Compound, Case, Theory, Remark, Quadrupole coupling C_Q of ¹¹⁵In [MHz]
amorphous InGaZnO4 (cooled at 270 K/ps), "In atom (bonded to 6 O; 3.21 Å from the defect) at interstitial H (charge +1; as a hydroxyl; nearest metals In at 2.4 Å, In at 2.6 Å, Zn at 2.8 Å, Zn at 2.8 Å and Ga at 2.8 Å)", LAK on r2SCAN geometries, "such values missed their lab check, which had only other elements; a learned potential made the glass", 263